Calculated properties

| Formula | System | Theory | Remark | Result |
|---|---|---|---|---|
| amorphous Al2O3 with 7.2 OH/nm² | MoCl5 adsorbed on a full inhibitor layer of octylphosphonic acid (bound by OctPO3H2 → OctPO3H2*; 4.5 per nm²), supercell area 1.11 nm², p_gas = 10 Pa | transition-state theory on r²SCAN+rVV10 | not checked against measurements; one patch of a glass that a learned potential made; the reference layer relaxed to a lower form; the slab has a lower form; with estimated vibrations | log10 of the equilibrium fractional coverage by the intact molecule at 400 °C, ignoring reactions -10.0 |
| bare amorphous HfO2 | reaction HfCp(NMe2)3 → Hf(C5H5)(NMe2)2* + NMe2* (HfCp(NMe2)3 = (cyclopentadienyl)tris(dimethylamido)hafnium), 1.19 nm² cell, gas at 10 Pa | transition-state theory on ωB97M-V//r²SCAN+rVV10 | r2SCAN+rVV10 missed its lab check on sticking probabilities; crowded by its periodic images; one patch of a glass that a learned potential made | log10 of the net rate per site in s⁻¹ at 150 °C, for this reaction in the absence of competing ones 4.1; log10 of the net rate per site in s⁻¹ at 250 °C, for this reaction in the absence of competing ones 4.1; log10 of the net rate per site in s⁻¹ at 350 °C, for this reaction in the absence of competing ones 4.0; log10 of the net rate per site in s⁻¹ at 450 °C, for this reaction in the absence of competing ones 4.0 |
| clean cobalt (0001) surface | reaction RuCp2 → C10H9Ru* + H* (by C-H scission; RuCp2 = bis(cyclopentadienyl)ruthenium), surface cell area 0.84 nm² | RPBE//r²SCAN+rVV10 | r2SCAN+rVV10 missed its lab check on barriers; a higher saddle may lie on the way | apparent activation energy relative to the separated reactants 1.82 eV |
| clean copper (111) surface | reaction TiI4 → TiI3* + I* at a full inhibitor layer of aniline (bound by aniline → C6H6N* + ½ H2; 5.4 per nm²), surface cell area 1.48 nm² | optB88-vdW//r²SCAN+rVV10 | not checked against measurements; from a constrained structure, not a true saddle; its electronic state is in doubt | apparent activation energy relative to the separated reactants 3.61 eV; activation energy E_a referenced to the adsorbed state 4.23 eV; ΔE_TS, inhibited minus uninhibited surface, each at its best site 5.65 eV |
| TiN(111) fully covered by NH groups sitting where the next N atoms would be | tetrakis(ethylmethylamido)hafnium adsorbed, supercell area 1.47 nm², p_gas = 10 Pa | transition-state theory on rev-vdW-DF2//r²SCAN+rVV10 | not checked against measurements | log10 of the equilibrium fractional coverage by the intact molecule at 250 °C, ignoring reactions -8.7 |
| bare Cu(111) versus amorphous InGaZnO4 with 6.9 OH per nm² | initial uptake of (cyclopentadienyl)tris(dimethylamido)hafnium with no inhibitor, precursor at 10 Pa | transition-state theory on r²SCAN+rVV10 (no better than guessing on published processes) | this method missed its lab check on sticking probabilities; first steps on ideal surfaces, not a film's selectivity; one patch of a glass that a learned potential made; the slab has a lower form; this approach missed its lab check on selectivity; uptake on Cu(111) may be too high; uptake on InGaZnO4 may be too high | decadic logarithm of the uptake rate ratio r(Cu(111))/r(InGaZnO4) at 150 °C 0.0; decadic logarithm of the uptake rate ratio r(Cu(111))/r(InGaZnO4) at 250 °C -0.1; decadic logarithm of the uptake rate ratio r(Cu(111))/r(InGaZnO4) at 350 °C -0.8 |
| amorphous SiO2 with 4.1 OH/nm² | reaction O-H* + TiBr4 → O-TiBr3* + HBr at a full inhibitor layer of (dimethylamino)trimethylsilane (bound by SiMe3(NMe2) + H* → SiC3H9* + C2H7N; 2.8 per nm²), surface cell area 1.45 nm² | r²SCAN+rVV10 | one patch of a glass that a learned potential made; the slab has a lower form | d(H–Br) of the reacting pair at the TS 1.53 Å; d(Ti–O) of the reacting pair at the TS 1.93 Å; d(O–H) of the reacting pair at the TS 1.46 Å; d(Ti–Br) of the reacting pair at the TS 3.06 Å |
| clean ruthenium (0001) surface | TiI4 adsorbed on a full inhibitor layer of butanethiol (bound by BuSH → C4H9S* + ½ H2; 5.7 per nm²), surface cell area 1.57 nm² | r²SCAN+rVV10 | - | d(I_mol···H_inh), shortest 3.09 Å; height of the precursor Ti atom above the topmost heavy atom of the undisturbed layer 3.2 Å; net charge of the adsorbed molecule by Bader charge analysis -0.36 e |
| bare W(110) | reaction C3H4F3S* → C3H4F3* + S* at a full inhibitor layer of CF3C2H4SH (bound by CF3C2H4SH → C3H4SF3* + ½ H2; 6.1 per nm²), 1.48 nm² cell | transition-state theory on r²SCAN+rVV10 | this method missed its lab check on layers' densities and losses; the loss may only thin the layer; the product can fall back, so it assumes a further step that takes 1 s; the products may lie far above their lowest places; the top and products are at different molecules of the layer; with estimated vibrations | log10 of the net rate per site in s⁻¹ at 150 °C, for this reaction in the absence of competing ones 5.8; log10 of the net rate per site in s⁻¹ at 250 °C, for this reaction in the absence of competing ones 4.6; log10 of the net rate per site in s⁻¹ at 350 °C, for this reaction in the absence of competing ones 3.8; log10 of the net rate per site in s⁻¹ at 450 °C, for this reaction in the absence of competing ones 3.2 |
| H/Si(110) (1 H on each first-layer Si) | reaction Si-H* + Si3H8 → Si-SiH3* + SiH3(SiH3), supercell area 1.25 nm², p_gas = 10 Pa | transition-state theory on HSE06-D3(BJ)//r²SCAN+rVV10 | r2SCAN+rVV10 missed its lab check on sticking probabilities | log10 of the net rate per site in s⁻¹ at 150 °C, for this reaction in the absence of competing ones -23.0; log10 of the net rate per site in s⁻¹ at 250 °C, for this reaction in the absence of competing ones -18.7; log10 of the net rate per site in s⁻¹ at 350 °C, for this reaction in the absence of competing ones -15.8; log10 of the net rate per site in s⁻¹ at 450 °C, for this reaction in the absence of competing ones -13.6 |
| clean molybdenum (110) surface | reaction Hf(MeCp)2Me2 → HfC12H13* + H* + CH3* + CH3* (in which further bonds part too; Hf(MeCp)2Me2 = dimethylbis(methylcyclopentadienyl)hafnium), supercell area 1.12 nm², p_gas = 10 Pa | transition-state theory on optB88-vdW//r²SCAN+rVV10 | r2SCAN+rVV10 missed its lab check on sticking probabilities; a higher saddle may lie on the way; crowded by its periodic images; other bonds change too; the adsorbed molecule has a nearly broken bond | log10 of the net rate per site in s⁻¹ at 150 °C, for this reaction in the absence of competing ones 4.1; log10 of the net rate per site in s⁻¹ at 250 °C, for this reaction in the absence of competing ones 4.1; log10 of the net rate per site in s⁻¹ at 350 °C, for this reaction in the absence of competing ones 4.0; log10 of the net rate per site in s⁻¹ at 450 °C, for this reaction in the absence of competing ones 4.0 |
| AlN(0001), with NH2 on three in four of the top Al atoms and NH3 on the rest, carrying the product of Mo(cht)(CO)3 → Mo(cht)(CO)2* + CO | reaction Mo(cht)(CO)2* + H2 → Mo(cht)(CO)(H2)* + CO, 1.00 nm² cell | r²SCAN+rVV10 | not checked against measurements; the polar slab has an unscreened field | reaction energy to the adsorbed products, relative to the separated reactants 1.42 eV; overall reaction energy, separated reactants to separated products 1.61 eV; by-product desorption energy 0.19 eV |
| β-phase Si3N4(0001) covered by 6.0 OH and 6.0 NH per nm² | reaction O-[C4H12NSi]* + MoCl5 → O-MoCl4* + [C4H12NSi]Cl at a full inhibitor layer of bis(dimethylamino)dimethylsilane (bound by SiMe2(NMe2)2 + H* → SiC4H12N* + C2H7N; 2.0 per nm²), surface cell area 1.50 nm² | r²SCAN+rVV10 | not checked against measurements; an unconfirmed saddle; the slab has a lower form | apparent activation energy relative to the separated reactants 2.96 eV; activation energy E_a referenced to the adsorbed state 3.62 eV |
| Si0.5Ge0.5(100)-2×1 surface with one hydrogen atom bonded to each end of every dimer | reaction Si-H* + Ru(dmbd)(CO)3 → Si-Ru(CO)3(dmbd·H)* (Ru(dmbd)(CO)3 = tricarbonyl(2,3-dimethylbutadiene)ruthenium), surface cell area 1.22 nm² | optB88-vdW//r²SCAN+rVV10 | r2SCAN+rVV10 missed its lab check on barriers; one random arrangement of the alloy; the saddle may be that of another motion | activation energy E_a referenced to the adsorbed state 1.33 eV; apparent activation energy relative to the separated reactants 0.61 eV |